BaS$_{2}$ (Immm, orthorhombic) (+3.6% biaxial strain in the (010) plane, other dimensions held) was studied in GGA-PBEsol, where its strain energy E$_{s}$ equals 17.69 meV per atom and its direction-averaged in-plane stress σ$_{ip}$ (positive for tension) equals 2.520 GPa. Within r2SCAN+rVV10, Co$_{2}$NiAl$_{3}$ (P4/mmm, tetragonal) is found to have a density of states within about 0.2 eV of the Fermi energy of 0.560 states/eV per atom. Within DD-RSH-CAM, Zr$_{2}$TaNbO$_{8}$F$_{2}$ (P2, monoclinic) (+0.75% biaxial strain in the (001) plane) is found to have a theoretical band gap E$_{g}$ of 6.27 eV. InTi2C (R3m) was studied in HSE06 hybrid DFT, where its ΔH$_{f}$ equals -0.79 eV atom⁻¹. W$_{6}$AlSi (Pm$\bar{3}$, cubic) was studied in r2SCAN meta-GGA, where its cell volume per atom equals 15.1 Å³ per atom. Within GGA-PBEsol, Al$_{2}$BP$_{3}$ (P3m1, trigonal) is found to have a lowest zone-center optical phonon frequency (negative if imaginary) of 87.83 cm^-1, an average lattice thermal conductivity at room temperature of 29.72 W m-1 K-1, a lattice contribution to the thermal conductivity normal to the c axis at room temperature of 30.11 W m-1 K-1, a κ$_{ph}$ ∥ c at room temperature of 28.94 W m-1 K-1 and a mean phonon thermal conductivity κ$_{ph}$ at room temperature, excluding phonon-isotope scattering of 29.85 W m-1 K-1. Within GGA-PBEsol, SrPdAl$_{3}$ (I4mm, tetragonal) (+3.38% shear strain between [001] and [110]) is found to have a density of states within about 0.2 eV of the Fermi energy of 0.459 states/eV per atom, a strain energy E$_{s}$ of 2.891 meV per atom and a shear stress component of 1.373 GPa. Measurements on NbN0.75 (alloy) find a resistivity of 109 μΩ cm (300 K). gamma-Nb4N3 (I4/mmm) was studied in GGA-PBEsol, where its bulk resistivity at room temperature equals 27.5 μΩ-cm.